Computed values

CaCl2·4H2O [P-1] | r2SCAN+rVV10 | single-crystal elastic constant C44 17.9 GPa | single-crystal elastic constant C55 11.6 GPa | single-crystal elastic constant C66 12.4 GPa | single-crystal elastic constant C14 2.3 GPa | single-crystal elastic constant C15 6.5 GPa | single-crystal elastic constant C16 5.9 GPa
rhombohedral La6O8Se [#148] | r2SCAN meta-GGA | single-crystal elastic constant C15 12.6 GPa
IrGe [P63/mmc] | r2SCAN meta-GGA | single-crystal elastic constant C11 259 GPa | single-crystal elastic constant C12 177 GPa | single-crystal elastic constant C13 143 GPa | single-crystal elastic constant C33 442 GPa | single-crystal elastic constant C44 119 GPa
Rb2K2IrO4 [C2/m] | r2SCAN meta-GGA | single-crystal elastic constant C46 3.4 GPa
triclinic Rb4In2S5 [#2] | r2SCAN+rVV10 | single-crystal elastic constant C45 1.7 GPa | single-crystal elastic constant C46 0.6 GPa | single-crystal elastic constant C56 0.3 GPa
rhombohedral Sr3FeRhO6 [#167] | r2SCAN+U | single-crystal elastic constant C11 219 GPa | single-crystal elastic constant C12 83.4 GPa | single-crystal elastic constant C13 67.6 GPa | single-crystal elastic constant C33 267 GPa | single-crystal elastic constant C44 59.6 GPa | single-crystal elastic constant C14 9.7 GPa
triclinic V6O7F5 [#1] | r2SCAN+U | single-crystal elastic constant C44 75.6 GPa | single-crystal elastic constant C55 100 GPa | single-crystal elastic constant C66 119 GPa | single-crystal elastic constant C14 11.9 GPa | single-crystal elastic constant C15 -16.9 GPa | single-crystal elastic constant C16 -29.2 GPa
monoclinic Y2FeCoGe2C [#8] | r2SCAN meta-GGA | single-crystal elastic constant C46 6.5 GPa
monoclinic Er2FeSi2 [#12] | r2SCAN meta-GGA | single-crystal elastic constant C46 2.9 GPa
orthorhombic BiCuPdSe3 [#19] | r2SCAN meta-GGA | single-crystal elastic constant C44 14.3 GPa | single-crystal elastic constant C55 27.6 GPa | single-crystal elastic constant C66 26.7 GPa
monoclinic Hf6C5 [#12] | r2SCAN meta-GGA | single-crystal elastic constant C11 421 GPa | single-crystal elastic constant C12 93.1 GPa | single-crystal elastic constant C13 102 GPa | single-crystal elastic constant C22 432 GPa | single-crystal elastic constant C23 101 GPa | single-crystal elastic constant C33 436 GPa
Ba2AuP2 [C2/m] | r2SCAN+rVV10 | single-crystal elastic constant C11 97.3 GPa | single-crystal elastic constant C12 29.7 GPa | single-crystal elastic constant C13 40.8 GPa | single-crystal elastic constant C22 113 GPa | single-crystal elastic constant C23 33.5 GPa | single-crystal elastic constant C33 89.9 GPa